clean amorphous InGaZnO4 surface, C atom (in C2H5; bonded to 3 H and C) of reacted AlEt3 (split into C4H10Al (on O) and C2H5 (on Ga)), coverage 0.86 × 10¹⁴ cm⁻²; HSE06 ΔSCF on r2SCAN+rVV10 geometries (remark: not checked against measurements; one small patch, and a learned potential made the glass; other products may be lower); C 1s XPS chemical shift vs. C bonded to 3 H and one C in gaseous triethylaluminium: 0.32 eV
amorphous SiO2 with 4.1 OH per nm², tetraisopropoxohafnium adsorbed on a full inhibitor layer of (dimethylamino)trimethylsilane (bound by SiMe3(NMe2) + H* → SiC3H9* + C2H7N; 2.8 per nm²), less one molecule per cell,, 1.45 nm² cell; r2SCAN+rVV10 (remark: not checked against measurements; crowded by its periodic images; one patch of a glass that a learned potential made; the slab has a lower form); E_ads of the molecule (negative = bound): -0.89 eV